Al2NP(11-20) slab in R3m, No. 160, film thickness 6.9 Å
functional: GGA-PBE
calculated band gap: 1.37 eV

Cs6TeSF2 in Fm-3m, No. 225
functional: RPBE
bulk modulus K: 15 GPa

SrAgSF in P4/nmm, (100) surface, 8.1 Å film
functional: rev-vdW-DF2
remark: doubtful: it includes the strain energy of another functional's geometry
surface energy σ: 0.91 J/m2

Cs2InAlBr4Cl2(1 0 0) slab in I4/mmm, No. 139, film thickness 7.9 Å
functional: GGA-PBEsol
remark: doubtful: the cells may differ in a second way, such as a distortion that only some of them made, so their differences needn't come from the stated change
surface energy σ: 0.05 J/m2

Pt3PdSi2 in C222, No. 21
functional: TPSS
electronic density of states near the Fermi level (within about 0.4 eV): 0.304 states/eV per atom

ordered Cd0.5Hg0.5S in P-4m2, No. 115
functional: HSE06@PBE
calculated largest eigenvalue gap in the neighborhood of the Fermi level: 1.125 eV
calculated HOMO-LUMO energy gap ΔEHL: 1.125 eV

Mg4SnGeSi2N8 in P1, Sb substituting for Si (site 1 of 2), 1 in 4
functional: PBEsol+D3
net spin magnetisation per cell: 0.926 μB
maximum spin magnetic moment on a single atom: 0.233 μB

Ca2F3Cl in R3m, (11-20) surface, 7.8 Å film
functional: WC
remark: doubtful: it includes the strain energy of another functional's geometry
surface energy σ: 0.59 J/m2

GaVC2(11-20) slab in R3m, No. 160, film thickness 6.6 Å
functional: LDA
ionization potential: 4.57 eV

Mo5Se7Te3 in Cm
functional: PBE+D3(BJ)
E_form: -0.55 eV atom⁻¹

strontium boride in Pm-3m, No. 221, neutral boron vacancy defect (Vac_B), 56-atom host supercell
functional: r²SCAN
average outward relaxation of the first-neighbor shell around the defect: 0.057 Å
maximum host-atom displacement: 0.072 Å

bismuth oxyselenide in I4/mmm, No. 139, neutral selenium vacancy defect (Vac_Se), 25-atom cell, chemical potentials of the pure elements
functional: PW91
remark: doubtful: it includes the strain energy of another functional's geometry
formation energy E_f: 2.54 eV

Rb2O6IBr in R3m, No. 160, nitrogen-on-oxygen substitution (N_O) (next to 1 I), dopant: N, 4.17%
functional: LDA
net spin magnetisation per cell: 1 μB
maximum spin magnetic moment on a single atom: 0.836 μB

BVS4(1 0 0) slab in I-4, No. 82, film thickness 12.6 Å
functional: GGA-PBE
E_vac − EF: 5.25 eV

MoReS4 in Pmma, sheet, 2 layers
functional: LDA
E_vac − EF: 4.68 eV

triclinic ruthenium tetraphosphide(0 0 1) slab, film thickness 18.8 Å
functional: LDA
remark: doubtful: it includes the strain energy of another functional's geometry
surface energy σ: 1.88 J/m2

ferroelectric LiNbO3 in R3c, (11-20) surface, 7.6 Å film
functional: SevenNet-l3i5 (machine-learned potential)
surface energy σ: 0.94 J/m2

In2Ga3Sb5 in Imm2
functional: r²SCAN
E_form: -0.22 eV atom⁻¹

ordered Sn0.5Ge0.5S in Pmc21, No. 26, 2D sheet, 2-layer stack
functional: rev-vdW-DF2
mean nearest-neighbour (NN) spacing: 2.500 Å
thickness d from the bottommost to the topmost atom: 8.213 Å
average layer spacing d_avg: 5.426 Å

Ti3Ta2Si3 in Ama2, Sb substituting for Si (site 3 of 3), 1 in 12
functional: rev-vdW-DF2
remark: doubtful: it includes the strain energy of another functional's geometry
substitutional energy: 1.82 eV

ThAl3 in P63/mmc, No. 194
functional: MACE-MPA-0 (machine-learned potential)
E_form: -0.42 eV atom⁻¹
observed: formation enthalpy = -26.7 kcal/mol (298 K)

Li2Sb2Se3S in P1, No. 1, neutral interstitial nitrogen (N_i), 32-atom cell, chemical potentials of the pure elements
functional: GGA-PBEsol
formation energy E_f: 1.81 eV

alpha-quartz germanium oxide(0001) slab, film thickness 5.7 Å
functional: PET-OMat-S (machine-learned potential)
surface energy σ: 1.54 J/m2

NaTh3 in Pm-3m
functional: LDA
remark: doubtful
Fermi velocity averaged over the Fermi surface: 3.373 10⁵ m/s

NbSiP in P4/nmm, No. 129, neutral phosphorus vacancy defect (Vac_P), 24-atom host supercell
functional: GGA-PBEsol
electronic density of states near the Fermi level (within about 0.4 eV): 0.279 states/eV per atom

Sc2AlN3 in P2/m
functional: SevenNet-l3i5 (machine-learned potential)
E_form: -1.59 eV atom⁻¹

K2HgO2(1 1 0) slab in I4/mmm, No. 139, film thickness 8.3 Å
functional: GGA-PBEsol
surface energy σ: 0.19 J/m2

RuNbO4(1 0 0) slab in Cmmm, No. 65, film thickness 9.7 Å
functional: GGA-PBEsol
E_vac − EF: 4.77 eV

BaSrZr2O6 in I-42m, No. 121
functional: HSEsol
calculated largest eigenvalue gap in the neighborhood of the Fermi level: 4.960 eV
calculated HOMO-LUMO energy gap ΔEHL: 4.960 eV

boron nitride, 2D sheet
functional: HSE06@PBE
electron affinity χ: 0.98 eV

vacancy-ordered double perovskite cesium hexachlorostannate(IV), (1 1 0) facet, film thickness 7.3 Å
functional: GGA-PBEsol
electron affinity χ: 4.27 eV

SnGe3S2Se2 in Pm, sheet, 1 layer
functional: HSE06@PBE
remark: doubtful
ionization potential: 5.06 eV